ordered In₀.₈Ga₀.₂P₀.₆Sb₀.₄ (F222, orthorhombic), Sn at the Sb position (Sn_Sb), 1 in 6 / DFT-HSE06 (remark: doubtful: it includes the strain energy of another functional's geometry) / substitution energy E_sub: 1.1 eV
Y4SbAsSe2 (P2/m), W substituting for Sb, 1 in 4 / r2SCAN+SOC (remark: doubtful: it includes the strain energy of another functional's geometry) / substitution energy E_sub: 6.4 eV
Mg₂RuH₄ (Cmcm, orthorhombic), Li at the Mg position (Li_Mg), 1 in 16 / DFT-r2SCAN / substitution energy E_sub: 1.0 eV
pyrite-type GeN2 (Pa-3), Te substituting for Ge, 1 in 8 / DFT-r2SCAN / substitution energy E_sub: 5.5 eV